Simulation summary

## bare W(110), reaction [C4H11O3Si]H* + Hf(NMe2)4 → [C4H11O3Si]Hf(NMe2)3* + HNMe2 (Hf(NMe2)4 = tetrakis(dimethylamido)hafnium) at a full inhibitor layer of butyltrihydroxysilane (bound by Si(nBu)(OH)3 → SiC4H11O3* + ½ H2; 5.4 per nm²), 1.48 nm² cell
optB88-vdW//r2SCAN+rVV10 results
remark: not checked against measurements; from a constrained structure, not a true saddle
ETS relative to the separated reactants: 3.10 eV
Ea from the adsorbed state: 3.87 eV